Simulation summary

WTa3Te8 in P-6m2, at 8 GPa by rev-vdW-DF2 → density of states within about 0.4 eV of the Fermi level 0.630 states/eV per atom
ordered Zn$_2$Sn$_{0.5}$Si$_{0.5}$O$_4$ in #156 by r²SCAN → formation energy -1.8 eV per atom